Calculated properties

compound & symmetry & theory & result \\
\hline
Sc₃Ca₂N₄ & R-3m & DFT-PBEsol & V/N 14.3 Å3/atom \\
ordered PbHf₀.₇₅Ti₀.₂₅O₃ & Pm & DFT-r2SCAN & r2SCAN high-frequency relative permittivity 5.59 \\